DFT results

a-InGaZnO$_{4}$ at a low density of 5.53 g/cm³, O atom (neighbours Ga at 1.80 Å (which has 4 O), Zn at 1.91 Å (4 O), Zn at 2.01 Å (4 O), Zn at 2.33 Å (4 O); 2.69 Å from the defect) at interstitial H (charge -1; as H on metal; nearest metals Zn at 1.7 Å, Zn at 1.9 Å, Zn at 2.1 Å, Ga at 2.7 Å and Zn at 2.7 Å); r2SCAN (remark: such values missed their lab check; a learned potential made the glass; usually not the lowest form at this charge; the sign means little, as η is near 1); quadrupole coupling C_Q of ¹⁷O -3.69 MHz; field-gradient asymmetry η 0.95
Hf$_{0.5}$Zr$_{0.5}$O$_{2}$, tetragonal, S.G. P42/nmc, 12.5% of cation sites occupied by Sn, relaxed lattice parameters and positions (zero stress), one Hf$_{14}$Zr$_{14}$Sn$_{4}$O$_{64}$ SQS, no configurational averaging; HSE06 (remark: not checked against measurements; the tetragonal cell is distorted, and is tetragonal only on average); shortest edge of the pseudocubic cell 5.078 Å; middle edge of the pseudocubic cell 5.080 Å; longest edge of the pseudocubic cell 5.258 Å
planar-constrained hexagonal h-GaN with 50% of the cations replaced by Gd, relaxed lattice parameters and positions (zero stress), one Ga$_{24}$Gd$_{24}$N$_{48}$ SQS, no configurational averaging; r2SCAN+rVV10 (remark: not checked against measurements); energy relative to the wurtzite phase 171.2 meV per formula unit
clean NiAl(110) surface, O atom (bonded to O, and to Al and Ni of the surface; one of 2 alike) of intact adsorbed O3, at a coverage of 1.08/nm²; r2SCAN on r2SCAN+rVV10 geometries (remark: at best metastable, as a reacted form is lower); Bader charge of O (ground state) -0.80 e; Bader charge of O (with the core hole, counting its charge) -0.56 e; adsorbate's gain of Bader electrons with the core hole (which overstates the charge transfer) 0.69
Pca2₁ Hf$_{0.5}$Zr$_{0.5}$O$_{2}$ with 6.25% Ho on cation sites, compensated by vacancies on 1.56% of O sites, at zero stress, single quasirandom Hf$_{15}$Zr$_{15}$Ho$_{2}$O$_{63}$ supercell without domain walls, tensor axes: 1 long axis, 3 along P (P = 0 in fluorite); r2SCAN (remark: not checked against measurements); elastic constant C11 354 GPa; elastic constant C22 384 GPa; elastic constant C33 382 GPa; elastic constant C23 127 GPa; elastic constant C13 108 GPa; elastic constant C12 140 GPa
clean monoclinic ZrO$_{2}$(-111) slab, C atom (in C5H7O2; bonded to H and 2 C) of reacted acetylacetone (enol) (split into C5H7O2 (on Zr) and H (on O)), at a coverage of 0.75/nm²; HSE06 ΔSCF on r2SCAN+rVV10 geometries (remark: its lab check passed, but had no case like this; other products may be lower); core-level C 1s binding energy (from the vacuum level of the adsorbate-free surface, calibrated to one measured line) 289.39 eV
S-doped Σ5 (001) twist grain boundary of bcc Mo, solute coverage 1.01 atoms/nm²; r2SCAN (remark: this method missed its lab check); segregation energy from its most stable site in bulk Mo (negative if bound) (most stable site) -2.68 eV
V_O–N complex near the a-SiO$_{2}$/a-InGaZnO$_{4}$ interface, at a depth of 1.6 Å in amorphous SiO$_{2}$ from interface 1; HISS (remark: one site in one model; a nearby site is lower; a lower state of another sort isn't counted; not checked against measurements); binding energy (positive if bound) relative to a free N atom (charge +1 before and after) 5.15 eV
AlN(10-10), with one OH on each top Al and one H on each top N, after adsorbing 6.5 HCl per nm², A = 0.93 nm² per surface cell; r2SCAN+rVV10 (remark: a rebuilt layer, which a real surface needn't reach; the starting surface has a lower form); highest occupied level of the slab's upper half (relative to vacuum) -6.65 eV; lowest unoccupied level of the slab's upper half (relative to vacuum) -2.52 eV
gaseous SiF(OEt), name: ethoxofluorosilicon; ωB97X-D3(BJ); zero-point energy 2.015 eV
gas-phase reaction [BH2(OtBu)]2 → 2 BH2(OtBu); CCSD(T)//PBE0-D3(BJ) (remark: not checked against measurements); dissociation enthalpy at 298 K 49.3 kJ/mol
surface reaction AlH(CH$_{3}$)$_{2}$(ads) + TiF$_{4}$(ads) → AlH(CH$_{3}$)$_{2}$F(ads) + TiF$_{3}$(ads) on Al-terminated Al$_{3}$Ti(110); harmonic transition-state theory on rev-vdW-DF2 (remark: this method missed its lab check on barriers); log10 of the forward rate constant in s⁻¹ (200 °C, per site at unit coverages) 4.5; log10 of the forward rate constant in s⁻¹ (300 °C, per site at unit coverages) 6.1; log10 of the forward rate constant in s⁻¹ (400 °C, per site at unit coverages) 7.3; log10 of the backward rate constant in s⁻¹ (300 °C, per site at unit coverages) 9.3